Simulation summary

Q: What does RPBE on rescaled rev-vdW-DF2 geometries give for inward P diffusion at stepped Ir(211) (1.4 P atoms per nm², from the lowest-energy adsorption site to the lowest-energy subsurface site at depth ≤ 2.15 Å) (remark: not checked against measurements; the saddle leads to a state with a displaced host atom)?
A: The overall activation energy (no ZPE) is 2.62 eV.

Q: What does HSE06-D3(BJ)//r²SCAN+rVV10 give for the reaction O-H* + HfCl4 → O-HfCl3* + HCl (first ligand exchange) on α-Al2O3(0001), chlorinated, with terminal Cl and bridging OH coverages of 5.1 and 5.1 nm⁻² (computational cell spanning 1.37 nm^2) (remark: r2SCAN+rVV10 missed its lab check on barriers; includes a rearrangement after desorption)?
A: The effective barrier with desorption included (largest climb from any state to a later one along the reaction path) is 1.91 eV.

Q: What does rev-vdW-DF2//r²SCAN+rVV10 give for the ligand transfer F* + Zn(CH3)2 → CH3* + ZnF(CH3), which hands CH3 to a top Al atom (originally bonded to 6 F) on 6-coordinate surface site on α-AlF3(01-12) (in-plane supercell area: 1.92 nm2) (remark: r2SCAN+rVV10 missed its lab check on barriers; a higher saddle may lie on the way; a lower path may exist; a more strongly bound state lies off this path; the barrier may be largely the molecule's release from another site; the saddle may be that of another motion)?
A: The overall activation energy with desorption included, taken as the largest climb from any state to a later one is 1.91 eV.

Q: What does r²SCAN+rVV10 give for the etch step (*N)(*O)2Si(NH2) + HF(g) + H2O(g) → (*N)(*O)SiF(NH2) + *OH + H2O(g) (HF breaking the Si-O back bond, with H2O as the proton's relay) on amorphous Si2N2O surface with 1.7 NH2/nm², 3.4 OH/nm² and 3.4 NH/nm² (1.18 nm² slab cell, reaction at the Si with starting bonds of 1.63 and 1.64 Å to O and 1.71 and 1.72 Å to N, of which the 1.63 Å one is cleaved) (remark: this method missed its lab check on barriers; a better way to the gas may need less; a higher saddle may lie on the way; a lower path may exist; its edge-sharing tetrahedra may be unusually reactive; one patch of a glass that a learned potential made; one site of one small amorphous model; the surface is metastable, as it has a lower form)?
A: The effective barrier (largest energy rise from an earlier to a later state along the pathway, including desorption) is 1.37 eV.